First-principles data

tungstenite (tungsten(IV) sulfide) (space group #194), pair made of a N atom occupying a S lattice site and a N atom occupying a S lattice site (N_S–N_S), 2H polytype, at the measured lattice, charge 0, Cs symmetry
functional: r2SCAN
average distance between the other nitrogen atom of the defect pair and 3 neighboring tungsten atoms: 2.011 Å
interatomic distance d_N–W averaged over 3 W atoms adjacent to one member of the defect's N pair: 2.011 Å
net integrated spin magnetization: 0 μB

2H-tungsten(IV) selenide, N atom occupying a Se lattice site (N_Se), 2H polytype, at the measured lattice, charge 0, C3v symmetry
functional: PBEsol
interatomic distance d_N–W from the defect N, averaged over 3 adjacent W atoms: 2.003 Å